Calculated properties

When Ni2RhZn in Cmmm is calculated with r2SCAN meta-GGA, the magnetic moment is 0.23 μB per atom.